First-principles data

Formula, Space group, System, Functional, Remark, Result
NbRh, P4/mmm, "Ag substituting for Rh, 1 in 16", HSE03, -, density of electronic states g(E) within roughly 0.4 eV on either side of the Fermi level 0.696 states/eV per atom
Pu2Ni2Sn, P4/mbm, "Co substituting for Ni, 25% Co", r2SCAN, not the ground state; doubtful, density of electronic states g(E) within roughly 0.4 eV on either side of the Fermi level 1.355 states/eV per atom; spin polarization around the Fermi energy 64.36 %; total spin magnetic moment of the cell 19.36 μB; highest spin magnetic moment among all atomic sites 5.054 μB
trigonal Ni2LaMgP2, #164, -, HSE06, -, density of electronic states g(E) within roughly 0.4 eV on either side of the Fermi level 0.319 states/eV per atom
monoclinic AgNi3Co4, #10, "neutral Ni antisite on the Ag site (Ni_Ag), 32-atom host supercell", PBEsol, -, density of electronic states g(E) within roughly 0.4 eV on either side of the Fermi level 1.163 states/eV per atom; spin polarization around the Fermi energy -70.25 %; total spin magnetic moment of the cell 35.24 μB; highest spin magnetic moment among all atomic sites 1.768 μB